First-principles data

| Compound | Case | Method | Remark | log10(A / s⁻¹) for the reaction from the adsorbed state at 250 °C | lg(k/s⁻¹) for the reaction starting from the adsorbed state, 250 °C |
|---|---|---|---|---|---|
| amorphous SiO2 film surface with an areal OH density of 4.1/nm² | reaction [C11H19O2]* + Ru(EtCp)2 → EtCp* + [C11H19O2]Ru(EtCp) (Ru(EtCp)2 = bis(ethylcyclopentadienyl)ruthenium) at a full inhibitor layer of 2,2,6,6-tetramethyl-3,5-heptanedione (enol) (bound by Hthd + OH* → C11H19O2* + H2O; 1.4 per nm²), 1.45 nm² cell, gas at 10 Pa | transition-state theory on r2SCAN+rVV10 | not checked against measurements; a structure isn't fully relaxed; from a constrained structure, not a true saddle; one patch of a glass that a learned potential made; the reference layer relaxed to a lower form; the slab has a lower form; with estimated vibrations | 11.1 | -68.5 |
| bare W(110) surface | reaction [C5H7O2]* + Mo(NtBu)2(NMe2)2 → NMe2* + [C5H7O2]Mo(NtBu)2(NMe2)* (Mo(NtBu)2(NMe2)2 = bis(tert-butylimido)bis(dimethylamido)molybdenum) at a full inhibitor layer of acetylacetone (enol) (bound by Hacac → C5H7O2* + ½ H2; 2.7 per nm²), less one molecule per cell,, 1.48 nm² cell, gas at 10 Pa | transition-state theory on r2SCAN+rVV10 | not checked against measurements; from a constrained structure, not a true saddle; with estimated vibrations | 13.1 | -9.4 |